Computed values

Q: What does r²SCAN give for La2Ir3AgAs4 (P-4m2, tetragonal)?
A: The 4d-projected electron count per Ag site in the occupied bands is 9.7, the barycentre of the filled part of the Ag 4d band referenced to the Fermi energy is -5.53 eV, the 4s-projected electron count per As site in the occupied bands is 1.6, the barycentre of the filled part of the As 4s band referenced to the Fermi energy is -12.00 eV, the 4p-projected electron count per As site in the occupied bands is 3.5 and the barycentre of the filled part of the As 4p band referenced to the Fermi energy is -4.41 eV.

Q: What does r²SCAN with spin–orbit coupling give for BaAuScSe2S (Cmcm, orthorhombic)?
A: The valence-band spin splitting is 0.00 meV, the spin-splitting coefficient αVB is 0.00 eV Å, the conduction-band spin splitting Δc is 0.00 meV and the k-linear conduction-band spin-splitting coefficient is 0.00 eV Å.

Task: estimate the r²SCAN result for K2Li2ZrS4 (C2/m, monoclinic).
Answer: volume per atom 21.6 Å³/atom

Task: estimate the r²SCAN result for Rh3InPbS2 (R-3m, rhombohedral).
Answer: 4d-projected electron count per Rh site in the occupied bands 8.2, barycentre of the filled part of the Rh 4d band referenced to the Fermi energy -2.79 eV, 5s-projected electron count per In site in the occupied bands 1.2, barycentre of the filled part of the In 5s band referenced to the Fermi energy -5.78 eV, 5p-projected electron count per In site in the occupied bands 1.8 and 6s-projected electron count per Pb site in the occupied bands 1.6

Task: estimate the r²SCAN result for HfZr2Ni2Pd2As4 (Pm, monoclinic).
Answer: resistivity–mean free path product along the worst axis 169 ×10⁻¹⁶ Ω m²

Q: What does r²SCAN with spin–orbit coupling give for Cu2MgTiS4 (I-42m)?
A: The band gap Eg including spin-orbit coupling (r2SCAN) is 0.97 eV.

Task: estimate the r²SCAN result for ScPd2In4 (P4/mmm, tetragonal).
Answer: Sc 3d projected DOS at the Fermi level (states/eV per Sc atom) 0.93, Pd 4d projected DOS at the Fermi level (states/eV per Pd atom) 0.20, In 5s projected DOS at the Fermi level (states/eV per In atom) 0.055 and In 5p projected DOS at the Fermi level (states/eV per In atom) 0.23

Q: What does r²SCAN+rVV10 give for K3IBr2 (P-3m1)?
A: The calculated smallest direct gap is 4.33 eV and the calculated electronic band gap Eg with SOC included is 4.02 eV.